Computed values

compound, system, theory, remark, result
Si–O bond cleavage in SiF3-OSi(OH)3 (a cluster model of SiO2) by HF in aqueous solution, "no extra explicit waters, [etchant] = 1 mol/L, by an associative mechanism", LC-ωPBE-D3(BJ)/SMD//B3LYP-D4, this method missed its lab check, Δ‡G at 25 °C (greatest increase from the reactants or any preceding local minimum) 101.6 kJ/mol; log10 of the per-bond transition state theory rate in s⁻¹ at 25 °C in 1 M etchant -5.0
F⁻-induced Si–N bond scission in SiF3-N(SiH3)2 (a cluster representing silicon nitride) in water, "no extra explicit waters, [etchant] = 1 mol/L, by an associative mechanism", LC-ωPBE-D3(BJ)/SMD//B3LYP-D4, "this method missed its lab check; rough, as its top isn't a saddle; with so few waters the barrier may be far off; ωB97M-V's Si-N barriers are far below those from measured etch rates", Δ‡G at 25 °C (greatest increase from the reactants or any preceding local minimum) 178.3 kJ/mol; log10 of the per-bond transition state theory rate in s⁻¹ at 25 °C in 1 M etchant -18.4
Ge–N bond scission by HF(aq) in the GeF3-NH2 cluster model of an oxidized Ge nitride surface, "microsolvated by 3 extra waters, 1 mol/L etchant, associative route", ωB97M-V/SMD//B3LYP-D4, this method missed its lab check, Δ‡G at 25 °C (greatest increase from the reactants or any preceding local minimum) 93.2 kJ/mol; log10 of the per-bond transition state theory rate in s⁻¹ at 25 °C in 1 M etchant -3.5
"aqueous cleavage of the Si-C bond of SiF3-C≡CH (a cluster model of a low-k film, as made or after a plasma) by acid hydrolysis with H3O⁺", "microsolvated by 3 extra waters, 1 mol/L etchant, associative route", r²SCAN-D4/SMD//B3LYP-D4, "this method missed its lab check; probably too high, as the hydronium must stay beside the bond", Δ‡G at 25 °C (greatest increase from the reactants or any preceding local minimum) 104.6 kJ/mol; log10 of the per-bond transition state theory rate in s⁻¹ at 25 °C in 1 M etchant -5.5
OH⁻-mediated Si–O bond scission in aqueous SiF3-OTi(OH)3 (a molecular model of titanium silicate), "with 3 extra explicit water molecules and 1 M etchant, via an associative route other than the lowest route identified", r²SCAN-D4/SMD//B3LYP-D4, "this method missed its lab check; the metal has fewer neighbors than in many solids, so may react far more easily than its film; the metal may hold too few waters; forms with a further bridge, which can be much lower, were left out", Δ‡G at 25 °C (greatest increase from the reactants or any preceding local minimum) 52.2 kJ/mol
aqueous cleavage of the Si-Si bond of SiH(OSiH3)(SiH3)-SiH3 (a cluster model of silicon's native oxide) by F⁻ with NH4⁺, "extra explicit H2O: 3, etchant: 1 mol/L, preassociated, mechanism: associative", PBE0-D3(BJ)/SMD//B3LYP-D4, this method missed its lab check, Δ‡G at 25 °C (greatest increase from the reactants or any preceding local minimum) 81.7 kJ/mol; log10 of the Eyring rate constant per bond (s⁻¹) at 25 °C and 1 M preassociated etchant -1.5
aqueous cleavage of the Si-H bond of SiH(NH2)2-H (a cluster model of hydrogen-rich nitride or polysilazane) by water, "microsolvated by 3 additional waters, in pure water, associative channel, not the lowest located", LC-ωPBE-D3(BJ)/SMD//B3LYP-D4, this method missed its lab check, Δ‡G at 25 °C (greatest increase from the reactants or any preceding local minimum) 83.0 kJ/mol
NH3-assisted hydrolysis of the Si–Si bond in the silicon cluster model SiH(SiH3)F-SiH3 in aqueous solution, "with 3 extra explicit water molecules and 1 M etchant, via an associative route other than the lowest route identified", ωB97M-V/C-PCM//B3LYP-D4, this method missed its lab check, Δ‡G at 25 °C (greatest increase from the reactants or any preceding local minimum) 53.7 kJ/mol
Mo–N bond scission by HF(aq) in the MoO2(OH)-NHMoO2OH cluster model of an oxidized Mo nitride surface, "3 additional explicit water molecules, 1 M etchant, pathway in which the metal first binds the incoming group", PBE0-D3(BJ)/SMD//B3LYP-D4, "this method missed its lab check; the metal has fewer neighbors than in many solids, so may react far more easily than its film; the metal may hold too few waters; ωB97M-V's barriers on metals are below measured ones; forms with a further bridge, which can be much lower, were left out", Δ‡G at 25 °C (greatest increase from the reactants or any preceding local minimum) 14.9 kJ/mol; log10 of the per-bond transition state theory rate in s⁻¹ at 25 °C in 1 M etchant 10.2
NH2O⁻ attack on GeH3-H in water leading to Ge–H cleavage, "3 more waters included explicitly, 1 mol dm⁻³ etchant, proceeds directly with no adduct", LC-ωPBE-D3(BJ)/SMD//B3LYP-D4, this method missed its lab check; a lower path may exist; ωB97M-V's barriers for Ge and SiGe are far above those from measured etch rates, Δ‡G at 25 °C (greatest increase from the reactants or any preceding local minimum) 124.9 kJ/mol; log10 of the per-bond transition state theory rate in s⁻¹ at 25 °C in 1 M etchant -9.1
Si–N bond cleavage by aqueous NH2O⁻ in the silicon nitride cluster model SiF3-N(SiH3)2, "microsolvated by 3 extra waters, 1 mol/L etchant, associative route", r²SCAN-D4/SMD//B3LYP-D4, this method missed its lab check; ωB97M-V's Si-N barriers are far below those from measured etch rates, Δ‡G at 25 °C (greatest increase from the reactants or any preceding local minimum) 41.4 kJ/mol; log10 of the per-bond transition state theory rate in s⁻¹ at 25 °C in 1 M etchant 5.5
the aqueous cleavage of the Ga-As bond of Ga(OH)2(H2O)-AsH2 (a cluster model of GaAs) by HF, "1 further explicit water, etchant at 1 mol/L, a path on which the metal first binds the new group", ωB97M-V/SMD//B3LYP-D4, "this method missed its lab check; the metal has fewer neighbors than in many solids, so may react far more easily than its film; the metal may hold too few waters; ωB97M-V's barriers on metals are below measured ones", Δ‡G at 25 °C (greatest increase from the reactants or any preceding local minimum) 75.7 kJ/mol; log10 of the per-bond transition state theory rate in s⁻¹ at 25 °C in 1 M etchant -0.5